First-principles data

crystal & space group & case & method & remark & result \\
\hline
reaction CH₃N(CH₂)CH₂* → CH₂NCH₂* + CH₃* on Al/Cu-terminated η2-CuAl(001) (axes b < c < a) & - & - & r²SCAN+rVV10//rev-vdW-DF2 & the same calculation in rev-vdW-DF2 missed its lab check; a stray imaginary mode, so a lower structure may lie near & activation barrier relative to the adsorbed reactant 2.00 eV \\
HfSiO4 & I41/amd & La on Hf's site next to P on Si's site, in its lowest form at each charge & HSEsol & not checked against measurements & relaxation volume ΔV_rel of the 0 charge state 15.2 Å3; strain derivative of the formation energy in charge state 0 under tensile biaxial strain in the (001) plane -370 meV/%; strain derivative of the defect formation energy for uniaxial stress along [100] (tensile strain positive), charge state 0, minimum over defect orientations -176 meV/%; strain derivative of the defect formation energy for uniaxial stress along [100] (tensile strain positive), charge state 0, maximum over defect orientations -174 meV/% \\